m-hafnium oxide, interstitial H paired with a native O interstitial, total magnetic moment 0 μB for q = +1 and 1 μB for q = 0, metastable configuration at q = 0 by r²SCAN (remark: one charge is never the lowest (negative U); from an extrapolated curve; such values missed their lab check) => lattice relaxation energy in charge state +1, starting from the relaxed structure of charge state 0 2.35 eV, mean number of phonons emitted (Huang–Rhys factor) on relaxing in charge state +1 from the charge 0 geometry 52, lattice relaxation energy in charge state 0, starting from the relaxed structure of charge state +1 3.50 eV, mean number of phonons emitted (Huang–Rhys factor) on relaxing in charge state 0 from the charge +1 geometry 110
InGaZnO4 (P2/m), Li on Zn's site next to Li on Zn's site, with its cations ordered, net spin 1 μB at charge +1 and 0 μB at charge 0 by HISS (remark: from an extrapolated curve; such values missed their lab check) => lattice relaxation energy in charge state +1, starting from the relaxed structure of charge state 0 1.50 eV, mean number of phonons emitted (Huang–Rhys factor) on relaxing in charge state +1 from the charge 0 geometry 54
4H-SiC (P63mc), N on C's site next to interstitial N, on the quasi-cubic site of C, net spin 0 μB at charge +2 and 1 μB at charge +1 by HISS (remark: the pair isn't bound at some charges; such values missed their lab check) => lattice relaxation energy in charge state +2, starting from the relaxed structure of charge state +1 0.54 eV, mean number of phonons emitted (Huang–Rhys factor) on relaxing in charge state +2 from the charge +1 geometry 6.8, accepting-mode phonon energy ħΩ for charge state +2, along the +2/+1 configuration coordinate 74 meV, lattice relaxation energy in charge state +1, starting from the relaxed structure of charge state +2 0.57 eV, mean number of phonons emitted (Huang–Rhys factor) on relaxing in charge state +1 from the charge +2 geometry 6.8, accepting-mode phonon energy ħΩ for charge state +1, along the +2/+1 configuration coordinate 79 meV
monoclinic ZrO2 (P21/c), Cl on O's site, on the O site with 3 Zr neighbours at a mean 2.09 Å, net spin 1 μB at charge 0 and 0 μB at charge -1 by HISS (remark: a lower electronic state was found; such values missed their lab check) => lattice relaxation energy in charge state 0, starting from the relaxed structure of charge state -1 0.71 eV, mean number of phonons emitted (Huang–Rhys factor) on relaxing in charge state 0 from the charge -1 geometry 14, accepting-mode phonon energy ħΩ for charge state 0, along the 0/-1 configuration coordinate 39 meV, lattice relaxation energy in charge state -1, starting from the relaxed structure of charge state 0 0.56 eV, mean number of phonons emitted (Huang–Rhys factor) on relaxing in charge state -1 from the charge 0 geometry 11, accepting-mode phonon energy ħΩ for charge state -1, along the 0/-1 configuration coordinate 38 meV